MgZnSe2 (P-4m2), P on Mg's site, an ordered alloy / DD-RSH-CAM / dNN(P–Se) at q = 0 2.37 angstrom / displacement of P from the lattice site in charge state 0 1.13 angstrom / dNN(P–Se) at q = -1 2.39 angstrom / displacement of P from the lattice site in charge state -1 0.88 angstrom